transition-state theory on HSE06-D3(BJ)//r²SCAN+rVV10 run on amorphous SiO2 surface bearing 4.1 OH groups per nm², reaction OH* + Si(OH)(OtBu)3 → C12H27O4Si* + H2O (Si(OH)(OtBu)3 = tris(tert-butoxy)(hydroxy)silane) at a full inhibitor layer of (dimethylamino)trimethylsilane (bound by SiMe3(NMe2) + H* → SiC3H9* + C2H7N; 2.8 per nm²), supercell area 1.45 nm², p_gas = 10 Pa (remark: not checked against measurements; one patch of a glass that a learned potential made; the slab has a lower form; with estimated vibrations) finished: activation energy for reaction out of the adsorbed state from the Arrhenius equation at 250 °C = 2.89 eV, log10(k/s⁻¹) from the adsorbed state at 250 °C = -15.3, log10 of the probability of reaction per gas-surface collision at 250 °C = -28.3
transition-state theory on rev-vdW-DF2//r²SCAN+rVV10 run on W (110), bare, reaction Zr(NMe2)4 → C8H23N4Zr* + H* (by C-H scission; Zr(NMe2)4 = tetrakis(dimethylamido)zirconium) at a full inhibitor layer of butanethiol (bound by BuSH → C4H9S* + ½ H2; 6.1 per nm²), supercell area 1.48 nm², p_gas = 10 Pa (remark: not checked against measurements; from a constrained structure, not a true saddle; with estimated vibrations) finished: activation energy for reaction out of the adsorbed state from the Arrhenius equation at 250 °C = 7.14 eV, log10(k/s⁻¹) from the adsorbed state at 250 °C = -60.9, log10 of the probability of reaction per gas-surface collision at 250 °C = -76.8